Computed values

With r2SCAN + Boltzmann transport with a constant mean free path, we obtain for Y5Ni2Bi intermetallic in #140 (r2SCAN-relaxed structure) (remark: not checked against measurements) a transverse Lorentz-force magnetoresistance Δρ/ρ (mean over three axes, B × MFP = 100 T nm) of 5.9 %, a transverse Lorentz-force magnetoresistance Δρ/ρ (mean over three axes, B × MFP = 1000 T nm) of 120 %, a three-axis-averaged longitudinal orbital magnetoresistance at Bλ = 100 T·nm of 3.1 % and a three-axis-averaged longitudinal orbital magnetoresistance at Bλ = 1000 T·nm of 36 %. Calculations on CaAuGa intermetallic in #62 (r2SCAN-relaxed structure, b < a < c) with HSE06 + Boltzmann transport with a constant mean free path (remark: not checked against measurements) yield a transverse Lorentz-force magnetoresistance Δρ/ρ (mean over three axes, B × MFP = 100 T nm) of 2.6 %, a transverse Lorentz-force magnetoresistance Δρ/ρ (mean over three axes, B × MFP = 1000 T nm) of 48 %, a three-axis-averaged longitudinal orbital magnetoresistance at Bλ = 100 T·nm of 1.2 % and a three-axis-averaged longitudinal orbital magnetoresistance at Bλ = 1000 T·nm of 21 %. With r2SCAN + Boltzmann transport with a constant mean free path, we obtain for Li3Zn2Sn4 intermetallic in #194 (r2SCAN-relaxed structure) (remark: not checked against measurements) a transverse Lorentz-force magnetoresistance Δρ/ρ (mean over three axes, B × MFP = 100 T nm) of 3.6 %, a transverse Lorentz-force magnetoresistance Δρ/ρ (mean over three axes, B × MFP = 1000 T nm) of 64 %, a three-axis-averaged longitudinal orbital magnetoresistance at Bλ = 100 T·nm of 1.1 % and a three-axis-averaged longitudinal orbital magnetoresistance at Bλ = 1000 T·nm of 12 %. With r2SCAN + Boltzmann transport with a constant mean free path, we obtain for SrHg2 intermetallic in #191 (r2SCAN-relaxed structure) (remark: not checked against measurements; the lattice has imaginary phonons at 295 K in one or more functionals) a transverse Lorentz-force magnetoresistance Δρ/ρ (mean over three axes, B × MFP = 100 T nm) of 1.7 %, a transverse Lorentz-force magnetoresistance Δρ/ρ (mean over three axes, B × MFP = 1000 T nm) of 36 %, a three-axis-averaged longitudinal orbital magnetoresistance at Bλ = 100 T·nm of 0.55 % and a three-axis-averaged longitudinal orbital magnetoresistance at Bλ = 1000 T·nm of 10 %. With LAK + Boltzmann transport with a constant mean free path, we obtain for the strontium nickel phosphide SrNi2P2 in #139 (r2SCAN-relaxed structure) (remark: not checked against measurements) a transverse Lorentz-force magnetoresistance Δρ/ρ (mean over three axes, B × MFP = 100 T nm) of 0.95 %, a transverse Lorentz-force magnetoresistance Δρ/ρ (mean over three axes, B × MFP = 1000 T nm) of 32 %, a three-axis-averaged longitudinal orbital magnetoresistance at Bλ = 100 T·nm of 0.22 % and a three-axis-averaged longitudinal orbital magnetoresistance at Bλ = 1000 T·nm of 8.0 %. With LAK + Boltzmann transport with a constant mean free path, we obtain for YZn12 intermetallic in #139 (r2SCAN-relaxed structure) (remark: not checked against measurements) a transverse Lorentz-force magnetoresistance Δρ/ρ (mean over three axes, B × MFP = 100 T nm) of 3.0 %, a transverse Lorentz-force magnetoresistance Δρ/ρ (mean over three axes, B × MFP = 1000 T nm) of 73 %, a three-axis-averaged longitudinal orbital magnetoresistance at Bλ = 100 T·nm of 1.9 % and a three-axis-averaged longitudinal orbital magnetoresistance at Bλ = 1000 T·nm of 31 %. With LAK + Boltzmann transport with a constant mean free path, we obtain for barium disilicide in #191 (r2SCAN-relaxed structure) (remark: not checked against measurements; the lattice has imaginary phonons at 295 K in one or more functionals) a transverse Lorentz-force magnetoresistance Δρ/ρ (mean over three axes, B × MFP = 100 T nm) of 1.2 %, a transverse Lorentz-force magnetoresistance Δρ/ρ (mean over three axes, B × MFP = 1000 T nm) of 46 %, a three-axis-averaged longitudinal orbital magnetoresistance at Bλ = 100 T·nm of 0.84 % and a three-axis-averaged longitudinal orbital magnetoresistance at Bλ = 1000 T·nm of 27 %. With HSE06 + Boltzmann transport with a constant mean free path, we obtain for the scandium copper silicide ScCu2Si2 in #139 (r2SCAN-relaxed structure) (remark: not checked against measurements) a transverse Lorentz-force magnetoresistance Δρ/ρ (mean over three axes, B × MFP = 100 T nm) of 0.36 %, a transverse Lorentz-force magnetoresistance Δρ/ρ (mean over three axes, B × MFP = 1000 T nm) of 18 %, a three-axis-averaged longitudinal orbital magnetoresistance at Bλ = 100 T·nm of 0.14 % and a three-axis-averaged longitudinal orbital magnetoresistance at Bλ = 1000 T·nm of 8.2 %.